First-principles data

1. amorphous HfF4, ligand transfer F* + HI → I* + HF, which hands I to a top Hf atom (originally bonded to 6 F), 1.39 nm² cell: r2SCAN+rVV10 (remark: one site of one small amorphous model) net Bader charge on the reacting F atom at the saddle point -0.69 e, net Bader charge on the reacting Hf atom at the saddle point 2.84 e, net Bader charge on the reacting H atom at the saddle point 0.29 e, net Bader charge on the reacting I atom at the saddle point -0.18 e